Q: What does r2SCAN+U give for trigonal Li3CoFe5F18 (space group P321, no. 150)?
A: The magnetic moment per atom is 0.74 μB/atom.

Q: What does DFT (PBE) give for half-Heusler ScAuSn (space group F-43m)?
A: The magnetic moment per atom is 0.00 μB/atom.

Task: estimate the DFT (PBEsol) result for AgLaO2 (space group R-3m).
Answer: magnetic moment per atom 0.00 μB/atom

Q: What does r2SCAN+rVV10 give for rhombohedral CsAuF6 (space group R-3, no. 148)?
A: The magnetic moment per atom is 0.00 μB/atom.

Task: estimate the r2SCAN meta-GGA result for tetragonal CsLiCdTe2 (space group P42/mmc, no. 131).
Answer: magnetic moment per atom 0.00 μB/atom

Q: What does r2SCAN meta-GGA give for YBiV2O8 (space group I-4m2)?
A: The magnetic moment per atom is 0.00 μB/atom.

Task: estimate the DFT (PBE) result for cubic RbNiF3 (space group Pm-3m).
Answer: magnetic moment per atom 0.00 μB/atom
Experiment gives RbNiF3 (6H, P63/mmc) a saturation moment per atom of 0.152 μB.

Task: estimate the r2SCAN+rVV10 result for orthorhombic K2H4Si3B2O12 (space group Fdd2, no. 43).
Answer: magnetic moment per atom 0.00 μB/atom

Q: What does HSE06 hybrid DFT give for orthorhombic Lu2TeO6 (space group Aea2, no. 41)?
A: The magnetic moment per atom is 0.00 μB/atom.

Q: What does HSE06+D3 give for rhombohedral CdCl2 (space group R-3m, no. 166)?
A: The magnetic moment per atom is 0.00 μB/atom.

Q: What does r2SCAN meta-GGA give for Mn3Fe8AlS16 (space group Pm)?
A: The magnetic moment per atom is 0.76 μB/atom.

Q: What does DFT (PBE) give for orthorhombic HfZn2Ga2 (space group Cmmm, no. 65)?
A: The magnetic moment per atom is 0.00 μB/atom.